DFT results

| formula | system | functional | remark | result |
|---|---|---|---|---|
| SiH₃N(CH₃)₂/t-MoSi₂(112) (Si-terminated) | - | rev-vdW-DF2 | - | closest N(ads)–Si(surf) contact 2.02 Å; longest C-N bond length in the adsorbate 1.50 Å; d_N–Si of the adsorbed species 1.84 Å; longest Si-H bond length in the adsorbate 1.50 Å |
| SiGe (F-43m) with Bi on 6.25% of the Si sites (1.5×10²¹ cm⁻³) | ordered alloy, periodic array of neutral dopants, at the undoped r2SCAN lattice, no spin-orbit coupling | r²SCAN | not checked against measurements | energy of the lowest split conduction-band-edge level in the doped crystal relative to the undoped edge -0.137 eV; spectral weight of the lowest sublevel of the split CBM 87 %; shift of the second-lowest split CBM level upon doping 0.345 eV; spectral weight of the second-lowest level of the split conduction band edge 9 % |
| AlH₂Br* → AlH₂* + Br* step on the Al-terminated γ-TiAl(110) slab | - | RPBE//rev-vdW-DF2 | - | transition-state level on the energy profile, with the gas-phase reactant as zero -1.16 eV |
| bare TiN(100) | reaction Ru(tmm)(CO)3 → Ru(tmm)(CO)2* + CO* (Ru(tmm)(CO)3 = tricarbonyl(trimethylenemethane)ruthenium) at a full inhibitor layer of N,N-dimethylaniline (bound by PhNMe2 → C8H10N* + ½ H2; 2.2 per nm²), 1.78 nm² cell, gas at 10 Pa | transition-state theory on rev-vdW-DF2//r2SCAN+rVV10 | not checked against measurements; a by-product's leaving isn't counted; its electronic state is in doubt; the product can fall back, so it assumes a further step that takes 1 s; with estimated vibrations | log10(r_net / s⁻¹) per site at 150 °C, competing reactions neglected -23.5; log10(r_net / s⁻¹) per site at 250 °C, competing reactions neglected -21.6; log10(r_net / s⁻¹) per site at 350 °C, competing reactions neglected -20.3 |
| beta-gallium(III) oxide | As_O, on O bonded to 3 Ga at 1.87 Å on average, magnetization 1 μB per cell at charge +2 and 0 μB per cell at charge +1, not the lowest-energy form at charge +2 | HSE06 | one charge is never the lowest (negative U); the carrier changes its orbital on the way; the host also self-traps holes; such barriers missed their lab check, and real ones can be far lower | activation barrier for capture of a hole at charge +1, Marcus model 0.00 eV |
| amorphous InGaZnO4 (cooled at 270 K/ps) | O atom (bonded to 1 In, 1 Ga and 2 Zn; 2.91 Å from the defect) at an O vacancy (charge 0; the missing O was bonded to 1 In, 1 Ga and 2 Zn; nearest metals Ga at 1.5 Å, Zn at 1.8 Å, In at 2.3 Å, Zn at 2.6 Å and Ga at 3.4 Å) | HSE06 on r2SCAN geometries | such values missed their lab check; a learned potential made the glass; the structure isn't a minimum in HSE06; includes a lasting rearrangement of the glass; the sign means little, as η is near 1 | ¹⁷O C_Q 2.44 MHz |
| gas-phase ion-pair formation e⁻ + SiMe2F → SiMe2⁺ + F⁻ + e⁻ | - | CCSD(T)//ωB97X-D3(BJ) | not checked against measurements | E_th (thermochemical, 0 K) 9.99 eV |
| Zn-W co-doped wurtzite AlN with 6.25% Zn and 2.08% W on the cation sites | zero stress, one Al₄₄Zn₃WN₄₈ special quasirandom structure (SQS), single-domain | r²SCAN | not checked against measurements | elastic tensor component C11 386 GPa; elastic tensor component C12 137 GPa; elastic tensor component C13 105 GPa; elastic tensor component C33 350 GPa; elastic tensor component C44 114 GPa |